{"formula": "Ti5Ni2PdSi8", "sg": "Pm", "xc": "WC", "remark": "doubtful: it includes the strain energy of another functional's geometry", "energy of mixing from Ti5Pd3Si8 and Ti5Ni3Si8 in the Pm structure [meV/atom]": 24.6}